{"formula": "CH3NC(CH3)NCH/Ru(10-11) adsorption system", "xc": "rev-vdW-DF2", "remark": "this method missed its lab check", "formation energy (against CH4(g), NH3(g) and H2(g)) [eV]": 2.45}